First-principles data

## Mn₆CoRu (space group Cmmm)
r2SCAN results
shear modulus: 75.9 GPa
Young's modulus: 187 GPa
Poisson ratio: 0.23
density: 7.55 g/cm³
hydrostatic bulk modulus: 117 GPa
universal anisotropy index: 1.8

## La2Y3Sn2 (space group C2/m), 119Sn Mössbauer spectrum
r2SCAN results
isomer shift against CaSnO3 or SnO2 (Sn): 1.79 mm/s
quadrupole splitting (Sn): -0.59 mm/s
field gradient Vzz (Sn): 6.45 ×10²¹ V/m²
field gradient's asymmetry (Sn): 0.83

## Ta₃Al₂ (space group P4₁32)
r2SCAN results
interband ε2 (3 eV): 20
interband ε2 (5 eV): 9.2

## K₃AuI (space group P2₁/m)
r2SCAN+rVV10 results
interband ε2 (3 eV): 2.8
interband ε2 (5 eV): 1.8

## CuPd₂Te₂ (space group Ibam)
r2SCAN results
electrons per atom (filled shells, Cu 3d): 9.7
band centre from the Fermi level (filled shells, Cu 3d): -3.23 eV
electrons per atom (filled shells, Pd 4d): 9.3
band centre from the Fermi level (filled shells, Pd 4d): -2.94 eV
electrons per atom (filled shells, Te 5s): 1.8
band centre from the Fermi level (filled shells, Te 5s): -12.08 eV

## Ba₂Pd₂Zn₃ (space group C2/m)
r2SCAN results
elastic constant (C11): 82.0 GPa
elastic constant (C12): 32.3 GPa
elastic constant (C13): 30.8 GPa
elastic constant (C22): 96.8 GPa
elastic constant (C23): 57.3 GPa
elastic constant (C33): 74.8 GPa

## Rb₅AuPoO₂ (space group P4/mmm)
r2SCAN+rVV10 results
electron effective mass: 0.99 electron masses

## Ir₁₂In₂Si₇ (space group P-6)
r2SCAN results
states at the Fermi level per eV per atom of its element (Ir 5d): 0.44
states at the Fermi level per eV per atom of its element (In 5s): 0.029
states at the Fermi level per eV per atom of its element (In 5p): 0.11
states at the Fermi level per eV per atom of its element (Si 3p): 0.15